Relaxed structures from a DFT study of the reaction O-Ta(NtBu)(NEt2)2* + H2O → O-Ta(NtBu)(NEt2)(OH)* + HNEt2 (co-reactant's ligand exchange; following O-H* + Ta(NtBu)(NEt2)3 → O-Ta(NtBu)(NEt2)2* + HNEt2; the grafted Ta is bonded to one O of the surface) on amorphous Ta2O5 with 4.7 OH per nm²

They can include metastable forms and reference structures, such as a clean host or a free molecule. Learned potentials proposed many of the starting structures, and made any amorphous part.

A slab (C12H42N3O67Ta25), relaxed in r2SCAN+rVV10 with the first 49 atoms held:
149
Lattice="11.1278 0 0 -0.443 11.4116 0 0 0 30" pbc="T T F"
H 3.724 9.519 6
H 2.882 7.387 6.176
O 2.842 9.295 6.318
O 2.924 6.495 6.567
H 0.595 9.244 6.573
H 1.854 0.684 7.546
O 0.745 9.534 7.479
H 6.773 5.905 7.679
O 9.882 7.999 7.74
O 7.698 6.181 7.752
O 4.599 10.292 7.785
O 2.536 0.328 8.125
O 4.84 5.154 8.054
Ta 2.679 9.712 8.248
Ta 3.183 6.081 8.387
O 7.596 0.341 8.471
O 9.711 10.951 8.577
H 5.228 4.592 8.747
O 1.61 5.16 8.701
O 10.525 2.332 8.774
O 10.202 5.142 8.752
Ta 9.133 6.652 8.841
O 3.209 7.957 8.753
Ta 5.841 0.005 9.033
O 1.934 2.64 8.963
Ta 10.502 9.309 9.037
O 4.866 1.625 9.154
Ta 9.224 1.087 9.33
Ta 0.372 3.85 9.551
O 7.918 2.576 9.663
O 1.227 9.526 9.707
Ta 3.028 1.444 9.814
O 8.508 8.423 9.819
O 3.427 10.754 9.916
O -0.254 7.551 10.128
O 3.652 5.792 10.381
O 8.093 5.994 10.474
O 5.946 4.169 10.618
O 5.814 10.594 10.649
Ta 7.89 4.029 10.814
O 9.86 3.814 10.904
O 9.649 0.663 11.041
O 5.704 8.032 10.97
O 10.435 9.963 11.014
O 1.763 1.004 11.234
O 3.557 2.826 11.165
O 1.224 3.877 11.188
Ta 7.494 7.897 11.373
O 2.809 8.551 11.393
Ta 0.816 8.448 11.529
Ta 4.335 4.61 11.554
Ta 4.378 9.519 11.611
Ta 0.22 -0.001 12.226
O 1.237 6.732 12.333
O -0.052 2.032 12.541
O 7.723 9.407 12.459
O 3.742 11.202 12.514
O 8.005 3.526 12.593
Ta 1.943 2.705 12.711
O 10.241 8.088 12.717
O 0.996 9.992 12.719
O 5.397 5.459 12.918
Ta 10.034 3.588 12.975
O 2.93 4.585 12.961
O 9.997 5.431 12.995
O 7.714 6.828 12.997
O 4.822 9.013 13.34
O 3.536 2.269 13.701
O 9.68 11.117 13.696
O 1.584 0.871 13.766
O 0.791 3.913 13.831
Ta 1.743 5.868 13.937
Ta 3.43 0.343 14.085
Ta 9.676 7.013 14.086
O 3.073 7.168 14.149
Ta 8.183 10.144 14.168
O 6.65 11.228 14.233
Ta 6.504 5.953 14.356
O 9.426 3.134 14.744
O 0.216 6.696 14.896
O 8.677 8.477 14.96
O 2.859 10.037 15.006
O 8.373 5.67 15.13
Ta 3.991 8.524 15.131
O 5.675 7.284 15.246
O 4.774 0.766 15.447
O 6.274 4.406 15.441
H 3.073 4.577 15.847
O 2.348 5.212 15.796
H -0.125 3.691 15.924
Ta 8.06 3.772 15.912
Ta 6.489 0.346 16.049
O 7.31 2.026 16.129
O 5.359 9.684 16.167
O 7.939 10.733 16.168
H 1.588 1.797 16.527
H 0.968 4.67 16.453
H 6.046 9.104 16.518
O 0.034 4.357 16.608
H 2.964 6.816 16.684
O 3.311 7.729 16.722
H 10.582 0.553 16.885
H 8.438 10.45 16.939
H 2.529 0.488 17.284
H 10.024 6.441 17.336
C 1.975 1.413 17.476
O 8.711 4.042 17.575
H -0.065 10.616 17.583
C 10.985 0.139 17.812
O 6.299 0.196 17.946
H 2.669 2.149 17.888
H 1.136 7.119 18.166
H 9.926 7.966 18.206
C 10.133 6.901 18.321
H 5.47 10.876 18.43
C 0.813 1.155 18.452
H 2.72 5.278 18.491
H 9.714 11.346 18.499
N 0.118 2.382 18.696
Ta 10.442 3.964 18.736
C 0.41 6.704 18.881
H 9.355 6.502 18.985
N 0.722 5.302 19.145
H 8.588 1.667 19.167
C 2.139 5.068 19.404
H 7.187 2.624 19.643
H 2.26 4.007 19.625
H 1.458 11.076 19.607
C 1.36 0.6 19.772
H 0.51 7.294 19.803
C 7.993 1.995 20.022
H 2.041 1.32 20.229
H 2.746 6.961 20.297
H 0.54 0.416 20.469
H 7.551 1.104 20.474
N 9.46 3.948 20.491
C 2.711 5.9 20.547
H 3.733 5.579 20.758
C 8.844 2.741 21.036
H 9.953 5.912 21.011
H 9.612 2.06 21.435
C 9.597 4.998 21.491
H 2.118 5.778 21.455
H 8.207 3.025 21.886
H 8.611 5.231 21.922
H 0.407 4.362 22.195
C 10.564 4.632 22.615
H 10.198 3.782 23.193
H 10.699 5.471 23.302

A slab (C12H42N3O67Ta25), relaxed in r2SCAN+rVV10 with the first 49 atoms held:
149
Lattice="11.1278 0 0 -0.443 11.4116 0 0 0 30" pbc="T T F"
H 3.724 9.519 6
H 2.882 7.387 6.176
O 2.842 9.295 6.318
O 2.924 6.495 6.567
H 0.595 9.244 6.573
H 1.854 0.684 7.546
O 0.745 9.534 7.479
H 6.773 5.905 7.679
O 9.882 7.999 7.74
O 7.698 6.181 7.752
O 4.599 10.292 7.785
O 2.536 0.328 8.125
O 4.84 5.154 8.054
Ta 2.679 9.712 8.248
Ta 3.183 6.081 8.387
O 7.596 0.341 8.471
O 9.711 10.951 8.577
H 5.228 4.592 8.747
O 1.61 5.16 8.701
O 10.525 2.332 8.774
O 10.202 5.142 8.752
Ta 9.133 6.652 8.841
O 3.209 7.957 8.753
Ta 5.841 0.005 9.033
O 1.934 2.64 8.963
Ta 10.502 9.309 9.037
O 4.866 1.625 9.154
Ta 9.224 1.087 9.33
Ta 0.372 3.85 9.551
O 7.918 2.576 9.663
O 1.227 9.526 9.707
Ta 3.028 1.444 9.814
O 8.508 8.423 9.819
O 3.427 10.754 9.916
O -0.254 7.551 10.128
O 3.652 5.792 10.381
O 8.093 5.994 10.474
O 5.946 4.169 10.618
O 5.814 10.594 10.649
Ta 7.89 4.029 10.814
O 9.86 3.814 10.904
O 9.649 0.663 11.041
O 5.704 8.032 10.97
O 10.435 9.963 11.014
O 1.763 1.004 11.234
O 3.557 2.826 11.165
O 1.224 3.877 11.188
Ta 7.494 7.897 11.373
O 2.809 8.551 11.393
Ta 0.817 8.449 11.529
Ta 4.336 4.606 11.551
Ta 4.377 9.521 11.613
Ta 0.224 0 12.223
O 1.224 6.741 12.362
O -0.059 2.029 12.547
O 7.717 9.407 12.462
O 3.751 11.208 12.518
O 7.99 3.519 12.585
Ta 1.931 2.711 12.711
O 10.236 8.095 12.716
O 0.995 9.987 12.719
O 5.396 5.446 12.925
Ta 10.02 3.58 12.997
O 2.924 4.6 12.959
O 9.964 5.427 12.989
O 7.703 6.828 13.004
O 4.816 9.007 13.341
O 3.532 2.291 13.707
O 9.692 11.111 13.698
O 1.598 0.868 13.754
O 0.778 3.923 13.812
Ta 1.741 5.851 13.949
Ta 3.45 0.369 14.088
Ta 9.645 7.016 14.062
O 3.042 7.182 14.184
Ta 8.185 10.155 14.166
O 6.68 11.273 14.241
Ta 6.501 5.935 14.364
O 9.384 3.131 14.739
O 0.165 6.644 14.928
O 8.663 8.479 14.957
O 2.878 10.064 15.019
Ta 3.988 8.534 15.139
O 8.371 5.682 15.151
O 5.65 7.253 15.251
O 4.815 0.791 15.435
O 6.294 4.375 15.438
H 3.1 4.558 15.817
O 2.349 5.163 15.783
Ta 8.077 3.781 15.95
Ta 6.515 0.36 16.067
O 5.395 9.682 16.131
O 7.347 2.031 16.235
O 7.96 10.737 16.175
H 1.515 2.105 16.305
H 10.869 5.48 16.323
H 0.94 4.583 16.531
H 6.082 9.099 16.478
O -0.034 4.62 16.718
H 10.58 0.787 16.767
H 2.971 6.858 16.755
O 3.315 7.77 16.752
H 2.542 0.77 16.903
H 8.452 10.423 16.939
C 1.994 1.675 17.189
H -0.009 10.826 17.325
C 11.061 0.337 17.638
H 2.717 2.391 17.588
O 8.689 4.172 17.615
O 6.262 0.155 17.951
H 0.638 7.141 18.108
C 0.936 1.326 18.247
H 10.293 0.097 18.381
H 5.407 10.827 18.4
H 10.128 6.639 18.493
N 0.248 2.523 18.634
Ta 10.408 4.001 18.776
C 0.008 6.765 18.934
H 1.706 11.199 19.187
H 8.237 1.361 19.314
H 2.395 4.621 19.273
N 0.486 5.468 19.384
C 1.616 0.7 19.469
H 2.375 6.36 19.536
H 10.702 8.779 19.608
C 1.876 5.422 19.814
H 2.328 1.403 19.906
C -0.08 7.829 20.024
H 0.873 0.448 20.228
H 8.588 5.554 20.196
C 7.964 1.57 20.35
H 7.033 2.141 20.329
N 9.349 3.62 20.412
H 0.901 8.002 20.468
H 10.365 7.52 20.817
H 7.764 0.619 20.852
C 8.555 4.728 20.923
H 9.999 1.748 21.024
C 9.08 2.34 21.046
H 7.493 4.448 20.987
C 2.02 5.177 21.31
H 1.523 4.244 21.582
H 3.073 5.106 21.596
H 1.559 5.982 21.886
H 8.824 2.49 22.103
H 10.097 5.538 22.193
C 9.049 5.246 22.271
H 8.463 6.108 22.599
H 8.97 4.477 23.041

A slab (C12H42N3O67Ta25), relaxed in r2SCAN+rVV10 with the first 49 atoms held:
149
Lattice="11.1278 0 0 -0.443 11.4116 0 0 0 30" pbc="T T F"
H 3.724 9.519 6
H 2.882 7.387 6.176
O 2.842 9.295 6.318
O 2.924 6.495 6.567
H 0.595 9.244 6.573
H 1.854 0.684 7.546
O 0.745 9.534 7.479
H 6.773 5.905 7.679
O 9.882 7.999 7.74
O 7.698 6.181 7.752
O 4.599 10.292 7.785
O 2.536 0.328 8.125
O 4.84 5.154 8.054
Ta 2.679 9.712 8.248
Ta 3.183 6.081 8.387
O 7.596 0.341 8.471
O 9.711 10.951 8.577
H 5.228 4.592 8.747
O 1.61 5.16 8.701
O 10.525 2.332 8.774
O 10.202 5.142 8.752
Ta 9.133 6.652 8.841
O 3.209 7.957 8.753
Ta 5.841 0.005 9.033
O 1.934 2.64 8.963
Ta 10.502 9.309 9.037
O 4.866 1.625 9.154
Ta 9.224 1.087 9.33
Ta 0.372 3.85 9.551
O 7.918 2.576 9.663
O 1.227 9.526 9.707
Ta 3.028 1.444 9.814
O 8.508 8.423 9.819
O 3.427 10.754 9.916
O -0.254 7.551 10.128
O 3.652 5.792 10.381
O 8.093 5.994 10.474
O 5.946 4.169 10.618
O 5.814 10.594 10.649
Ta 7.89 4.029 10.814
O 9.86 3.814 10.904
O 9.649 0.663 11.041
O 5.704 8.032 10.97
O 10.435 9.963 11.014
O 1.763 1.004 11.234
O 3.557 2.826 11.165
O 1.224 3.877 11.188
Ta 7.494 7.897 11.373
O 2.809 8.551 11.393
Ta 0.816 8.447 11.532
Ta 4.334 4.61 11.554
Ta 4.377 9.518 11.611
Ta 0.222 0 12.223
O 1.241 6.737 12.35
O -0.054 2.033 12.54
O 7.73 9.405 12.458
O 3.739 11.203 12.508
O 8.005 3.525 12.592
Ta 1.942 2.706 12.712
O 10.246 8.091 12.726
O 1 9.994 12.717
O 5.396 5.459 12.919
Ta 10.034 3.591 12.972
O 2.929 4.587 12.964
O 9.993 5.434 12.988
O 7.713 6.828 12.998
O 4.819 9.015 13.341
O 3.534 2.271 13.699
O 9.689 11.117 13.697
O 1.584 0.873 13.761
O 0.789 3.914 13.834
Ta 1.748 5.865 13.95
Ta 3.431 0.344 14.08
Ta 9.676 7.01 14.088
O 3.078 7.166 14.168
Ta 8.194 10.14 14.167
O 6.664 11.223 14.227
Ta 6.502 5.956 14.356
O 9.43 3.145 14.745
O 0.21 6.678 14.902
O 8.679 8.473 14.966
O 2.864 10.044 15.011
O 8.371 5.673 15.129
Ta 3.997 8.529 15.139
O 5.678 7.288 15.248
O 4.801 0.769 15.412
O 6.275 4.412 15.447
O 2.33 5.217 15.818
H -0.113 3.703 15.881
Ta 8.063 3.78 15.911
H 3.084 4.62 15.887
Ta 6.503 0.35 16.039
O 7.321 2.03 16.11
O 5.371 9.688 16.167
O 7.954 10.74 16.169
H 1.776 1.918 16.365
H 0.968 4.634 16.506
H 6.059 9.108 16.517
H 10.817 0.525 16.6
O 0.044 4.285 16.639
H 2.927 6.855 16.716
O 3.317 7.749 16.736
H 8.463 10.456 16.932
H 2.785 0.586 16.997
H 0.263 10.579 17.132
C 2.184 1.459 17.27
H 0.326 7.152 17.441
C 0.141 0.042 17.469
O 8.722 4.034 17.577
H 2.845 2.18 17.756
O 6.274 0.228 17.933
H 10.033 11.124 18.149
C 1.047 1.034 18.21
H 5.465 10.918 18.446
C 0.347 7.485 18.481
N 0.292 2.19 18.599
H -0.277 8.377 18.573
Ta 10.459 3.679 18.699
H 1.372 7.776 18.719
H 2.5 5.84 18.998
H 9.903 6.213 19.185
H 1.782 10.894 19.174
N 0.545 5.12 19.297
H 8.67 0.743 19.425
H 2.347 4.138 19.415
C -0.16 6.391 19.416
C 1.639 0.362 19.454
C 1.956 5.132 19.64
H 8.125 4.939 19.944
H 2.285 1.06 19.99
H 0.842 0.045 20.129
N 9.332 3.268 20.295
C 8.362 0.988 20.444
H 7.342 1.371 20.387
H -0.15 6.754 20.454
C 8.316 4.212 20.742
H 7.36 3.689 20.891
H 8.35 0.069 21.038
C 9.317 2.015 21.042
H 10.33 1.608 21.055
C 2.225 5.466 21.103
H 3.291 5.381 21.32
H 1.921 6.486 21.349
H 1.681 4.78 21.756
H 9.633 5.503 21.875
C 8.7 4.956 22.019
H 9.038 2.207 22.087
H 7.92 5.665 22.307
H 8.846 4.266 22.852

A slab (C12H42N3O67Ta25), relaxed in r2SCAN+rVV10 with the first 49 atoms held:
149
Lattice="11.1278 0 0 -0.443 11.4116 0 0 0 30" pbc="T T F"
H 3.724 9.519 6
H 2.882 7.387 6.176
O 2.842 9.295 6.318
O 2.924 6.495 6.567
H 0.595 9.244 6.573
H 1.854 0.684 7.546
O 0.745 9.534 7.479
H 6.773 5.905 7.679
O 9.882 7.999 7.74
O 7.698 6.181 7.752
O 4.599 10.292 7.785
O 2.536 0.328 8.125
O 4.84 5.154 8.054
Ta 2.679 9.712 8.248
Ta 3.183 6.081 8.387
O 7.596 0.341 8.471
O 9.711 10.951 8.577
H 5.228 4.592 8.747
O 1.61 5.16 8.701
O 10.525 2.332 8.774
O 10.202 5.142 8.752
Ta 9.133 6.652 8.841
O 3.209 7.957 8.753
Ta 5.841 0.005 9.033
O 1.934 2.64 8.963
Ta 10.502 9.309 9.037
O 4.866 1.625 9.154
Ta 9.224 1.087 9.33
Ta 0.372 3.85 9.551
O 7.918 2.576 9.663
O 1.227 9.526 9.707
Ta 3.028 1.444 9.814
O 8.508 8.423 9.819
O 3.427 10.754 9.916
O -0.254 7.551 10.128
O 3.652 5.792 10.381
O 8.093 5.994 10.474
O 5.946 4.169 10.618
O 5.814 10.594 10.649
Ta 7.89 4.029 10.814
O 9.86 3.814 10.904
O 9.649 0.663 11.041
O 5.704 8.032 10.97
O 10.435 9.963 11.014
O 1.763 1.004 11.234
O 3.557 2.826 11.165
O 1.224 3.877 11.188
Ta 7.494 7.897 11.373
O 2.809 8.551 11.393
Ta 0.816 8.446 11.532
Ta 4.334 4.61 11.554
Ta 4.377 9.518 11.612
Ta 0.222 0 12.223
O 1.241 6.737 12.35
O -0.052 2.032 12.54
O 7.729 9.406 12.457
O 3.741 11.203 12.511
O 8.005 3.524 12.591
Ta 1.943 2.705 12.711
O 10.247 8.091 12.726
O 1.001 9.994 12.717
O 5.395 5.46 12.919
Ta 10.035 3.59 12.969
O 2.929 4.587 12.964
O 9.993 5.433 12.987
O 7.713 6.829 12.998
O 4.818 9.013 13.342
O 3.536 2.271 13.7
O 9.689 11.117 13.697
O 1.586 0.872 13.764
O 0.789 3.913 13.833
Ta 1.747 5.865 13.952
Ta 3.434 0.346 14.083
Ta 9.676 7.009 14.087
O 3.076 7.166 14.171
Ta 8.193 10.141 14.166
O 6.662 11.224 14.229
Ta 6.502 5.956 14.356
O 9.428 3.14 14.74
O 0.208 6.673 14.904
O 8.678 8.473 14.963
O 2.865 10.044 15.012
O 8.372 5.673 15.127
Ta 3.996 8.528 15.141
O 5.678 7.288 15.25
O 4.798 0.769 15.423
O 6.276 4.412 15.447
O 2.334 5.209 15.814
H -0.084 3.655 15.869
Ta 8.067 3.78 15.908
H 3.095 4.62 15.877
Ta 6.505 0.351 16.042
O 7.321 2.031 16.116
O 5.37 9.689 16.17
O 7.954 10.74 16.167
H 1.815 1.871 16.42
H 0.98 4.611 16.492
H 6.058 9.109 16.519
H 10.825 0.512 16.612
O 0.064 4.24 16.626
H 2.925 6.855 16.723
O 3.315 7.75 16.739
H 8.464 10.454 16.93
H 2.774 0.51 17.066
H 0.225 10.548 17.182
C 2.194 1.398 17.332
C 0.117 0.028 17.497
H -0.008 7.187 17.533
O 8.734 4.042 17.569
H 2.865 2.101 17.831
O 6.296 0.225 17.939
H 9.985 11.137 18.16
C 1.028 1.006 18.251
H 5.487 10.911 18.448
C 0.265 7.49 18.547
H 1.328 7.735 18.543
N 0.289 2.179 18.618
Ta 10.471 3.679 18.69
H -0.282 8.403 18.801
H 2.469 4.299 18.914
H 1.707 10.847 19.249
N 0.589 5.111 19.253
H 2.486 6.01 19.312
C 1.578 0.329 19.511
H 8.731 0.758 19.492
H 9.977 6.225 19.541
C -0.06 6.383 19.546
C 2.01 5.052 19.56
H 8.101 4.949 19.855
H 2.227 1.017 20.056
H 0.758 0.036 20.17
N 9.333 3.318 20.291
H 7.377 1.387 20.419
C 8.403 1.026 20.499
H 0.178 6.713 20.568
C 8.27 4.241 20.673
H 7.322 3.694 20.781
C 2.28 4.699 21.018
H 8.401 0.126 21.12
H 10.35 1.702 21.119
C 9.33 2.089 21.079
H 1.856 3.719 21.246
H 3.354 4.672 21.221
H 1.828 5.428 21.694
H 9.479 5.595 21.854
C 8.561 5.015 21.957
H 9.033 2.309 22.112
H 7.74 5.698 22.189
H 8.685 4.344 22.808

A slab (C12H40N3O66Ta25), relaxed in r2SCAN+rVV10 with the first 49 atoms held:
146
Lattice="11.1278 0 0 -0.443 11.4116 0 0 0 30" pbc="T T F"
H 3.724 9.519 6
H 2.882 7.387 6.176
O 2.842 9.295 6.318
O 2.924 6.495 6.567
H 0.595 9.244 6.573
H 1.854 0.684 7.546
O 0.745 9.534 7.479
H 6.773 5.905 7.679
O 9.882 7.999 7.74
O 7.698 6.181 7.752
O 4.599 10.292 7.785
O 2.536 0.328 8.125
O 4.84 5.154 8.054
Ta 2.679 9.712 8.248
Ta 3.183 6.081 8.387
O 7.596 0.341 8.471
O 9.711 10.951 8.577
H 5.228 4.592 8.747
O 1.61 5.16 8.701
O 10.525 2.332 8.774
O 10.202 5.142 8.752
Ta 9.133 6.652 8.841
O 3.209 7.957 8.753
Ta 5.841 0.005 9.033
O 1.934 2.64 8.963
Ta 10.502 9.309 9.037
O 4.866 1.625 9.154
Ta 9.224 1.087 9.33
Ta 0.372 3.85 9.551
O 7.918 2.576 9.663
O 1.227 9.526 9.707
Ta 3.028 1.444 9.814
O 8.508 8.423 9.819
O 3.427 10.754 9.916
O -0.254 7.551 10.128
O 3.652 5.792 10.381
O 8.093 5.994 10.474
O 5.946 4.169 10.618
O 5.814 10.594 10.649
Ta 7.89 4.029 10.814
O 9.86 3.814 10.904
O 9.649 0.663 11.041
O 5.704 8.032 10.97
O 10.435 9.963 11.014
O 1.763 1.004 11.234
O 3.557 2.826 11.165
O 1.224 3.877 11.188
Ta 7.494 7.897 11.373
O 2.809 8.551 11.393
Ta 0.809 8.431 11.543
Ta 4.329 4.612 11.552
Ta 4.377 9.514 11.609
Ta -0.21 11.407 12.218
O 1.218 6.76 12.4
O 7.706 9.414 12.456
O 3.751 11.201 12.513
O -0.044 2.035 12.559
O 8.01 3.513 12.589
Ta 1.952 2.716 12.714
O 10.203 8.101 12.711
O 0.993 9.985 12.724
O 5.375 5.507 12.893
Ta 10.04 3.595 12.979
O 2.923 4.592 12.952
O 9.969 5.434 12.984
O 7.693 6.826 12.995
O 4.826 9.009 13.343
O 3.564 2.274 13.683
O 9.7 11.117 13.697
O 1.612 0.87 13.767
O 0.797 3.924 13.847
Ta 1.749 5.842 14.006
Ta 3.457 0.364 14.082
Ta 9.655 7.016 14.077
O 3.077 7.158 14.19
Ta 8.196 10.152 14.152
O 6.694 11.283 14.239
Ta 6.484 5.961 14.334
O 9.411 3.18 14.757
O 0.153 6.666 14.918
O 8.656 8.483 14.956
O 2.879 10.058 15.021
O 8.335 5.688 15.142
Ta 3.993 8.53 15.135
O 6.275 4.325 15.313
O 5.672 7.271 15.267
O 4.816 0.77 15.46
O 2.356 5.316 15.814
Ta 8.021 3.78 15.879
Ta 6.523 0.34 16.059
H 1.588 2.676 16.091
O 7.357 2.023 16.202
O 5.395 9.688 16.151
O 7.975 10.719 16.167
H 10.637 1.348 16.29
H 1.865 4.677 16.341
H 6.085 9.09 16.465
H 2.631 1.391 16.731
H 3.012 6.832 16.69
O 3.347 7.753 16.751
H 0.038 11.371 16.798
H 8.397 10.274 16.907
C 2 2.242 17.005
C 11.067 0.841 17.156
H 9.079 7.323 17.325
H 2.646 2.969 17.501
O 8.533 4.215 17.606
H 0.991 6.962 17.703
H 10.252 0.518 17.808
H 10.371 8.423 17.825
C 0.872 1.779 17.929
O 6.362 0.163 17.971
C 9.492 7.875 18.17
N 0.117 2.914 18.401
H 5.491 10.833 18.403
H 1.661 5.543 18.485
H 8.745 8.602 18.507
C 1.022 6.413 18.65
H 2.079 0.196 18.79
Ta 10.019 4.104 18.889
N 10.818 5.905 18.972
C 1.469 1.037 19.131
C 9.831 6.928 19.317
H 2.659 7.546 19.436
H 8.902 6.426 19.626
H 2.096 1.707 19.721
C 1.639 7.294 19.728
H 0.675 0.648 19.77
H 8.893 0.886 19.778
H 1.097 8.234 19.851
H 10.157 7.497 20.197
H 7.765 4.891 20.526
N 9.304 3.463 20.62
H 1.66 6.778 20.691
C 8.746 1.058 20.846
H 7.686 1.267 20.998
H 10.669 1.981 21.148
C 9.617 2.216 21.317
C 8.251 4.245 21.269
H 8.994 0.14 21.386
H 7.46 3.566 21.611
H 9.503 5.809 22.079
H 9.495 2.361 22.398
C 8.757 5.095 22.429
H 7.937 5.646 22.895
H 9.224 4.474 23.195

A slab (C12H40N3O66Ta25), relaxed in r2SCAN+rVV10 with the first 49 atoms held:
146
Lattice="11.1278 0 0 -0.443 11.4116 0 0 0 30" pbc="T T F"
H 3.724 9.519 6
H 2.882 7.387 6.176
O 2.842 9.295 6.318
O 2.924 6.495 6.567
H 0.595 9.244 6.573
H 1.854 0.684 7.546
O 0.745 9.534 7.479
H 6.773 5.905 7.679
O 9.882 7.999 7.74
O 7.698 6.181 7.752
O 4.599 10.292 7.785
O 2.536 0.328 8.125
O 4.84 5.154 8.054
Ta 2.679 9.712 8.248
Ta 3.183 6.081 8.387
O 7.596 0.341 8.471
O 9.711 10.951 8.577
H 5.228 4.592 8.747
O 1.61 5.16 8.701
O 10.525 2.332 8.774
O 10.202 5.142 8.752
Ta 9.133 6.652 8.841
O 3.209 7.957 8.753
Ta 5.841 0.005 9.033
O 1.934 2.64 8.963
Ta 10.502 9.309 9.037
O 4.866 1.625 9.154
Ta 9.224 1.087 9.33
Ta 0.372 3.85 9.551
O 7.918 2.576 9.663
O 1.227 9.526 9.707
Ta 3.028 1.444 9.814
O 8.508 8.423 9.819
O 3.427 10.754 9.916
O -0.254 7.551 10.128
O 3.652 5.792 10.381
O 8.093 5.994 10.474
O 5.946 4.169 10.618
O 5.814 10.594 10.649
Ta 7.89 4.029 10.814
O 9.86 3.814 10.904
O 9.649 0.663 11.041
O 5.704 8.032 10.97
O 10.435 9.963 11.014
O 1.763 1.004 11.234
O 3.557 2.826 11.165
O 1.224 3.877 11.188
Ta 7.494 7.897 11.373
O 2.809 8.551 11.393
Ta 0.817 8.417 11.544
Ta 4.328 4.61 11.55
Ta 4.373 9.525 11.607
Ta -0.201 11.401 12.215
O 1.23 6.722 12.358
O 7.724 9.409 12.458
O 3.755 11.226 12.508
O -0.051 2.029 12.558
O 8.004 3.513 12.588
Ta 1.939 2.723 12.713
O 1.005 9.984 12.715
O 10.247 8.098 12.751
O 2.917 4.61 12.939
O 5.379 5.498 12.899
Ta 10.037 3.592 12.98
O 9.957 5.438 12.986
O 7.704 6.835 13.003
O 4.825 9.038 13.344
O 3.55 2.317 13.716
O 9.718 11.107 13.702
O 1.625 0.88 13.755
O 0.782 3.929 13.821
Ta 1.744 5.854 14.003
Ta 3.475 0.398 14.082
Ta 9.669 7.003 14.096
O 2.956 7.304 14.178
Ta 8.213 10.148 14.156
O 6.725 11.296 14.236
Ta 6.483 5.971 14.334
O 9.406 3.19 14.756
O 0.175 6.609 14.948
O 8.668 8.474 14.964
O 8.335 5.699 15.15
Ta 3.967 8.575 15.126
O 2.873 10.12 15.053
O 5.628 7.275 15.233
O 6.269 4.349 15.342
O 4.851 0.806 15.442
H 3.155 4.442 15.732
O 2.554 5.191 15.672
Ta 8.029 3.794 15.891
Ta 6.544 0.35 16.057
O 5.401 9.715 16.141
O 7.374 2.035 16.211
H 1.608 2.739 16.191
O 7.987 10.713 16.17
H 10.716 1.255 16.255
H 6.069 9.107 16.478
H 2.675 1.408 16.733
H 3.104 6.852 16.732
H 0.152 11.292 16.742
O 3.382 7.785 16.767
H 8.404 10.261 16.908
C 0.017 0.733 17.113
C 2.025 2.226 17.06
H 9.276 7.319 17.451
H 2.64 2.932 17.623
O 8.567 4.228 17.605
H -0.294 8.136 17.62
H 10.328 0.367 17.739
C 0.898 1.677 17.937
O 6.367 0.182 17.968
H 1.702 5.33 17.969
C 9.933 7.833 18.157
N 0.096 2.769 18.424
H 1.464 7.02 18.368
H 5.492 10.855 18.403
H 9.428 8.737 18.514
C 1.331 6.001 18.746
H 2.124 0.1 18.783
Ta 10.063 4.026 18.881
N -0.094 5.74 18.943
C 1.492 0.921 19.13
C 10.266 6.921 19.335
H 0.694 0.506 19.75
H 2.095 1.593 19.744
H 8.812 0.887 19.83
H 9.325 6.605 19.807
H 3.186 6.062 19.857
C 2.135 5.815 20.026
H 10.811 7.478 20.109
H 2.069 4.778 20.363
H 7.96 5.031 20.497
N 9.343 3.46 20.631
H 1.763 6.458 20.828
C 8.646 1.097 20.889
H 7.597 1.377 21.005
H 10.612 1.914 21.208
C 8.363 4.344 21.256
C 9.573 2.212 21.355
H 8.819 0.181 21.459
H 7.498 3.754 21.588
H 9.761 5.772 22.076
H 9.442 2.383 22.431
C 8.929 5.154 22.417
H 8.165 5.803 22.85
H 9.301 4.499 23.206
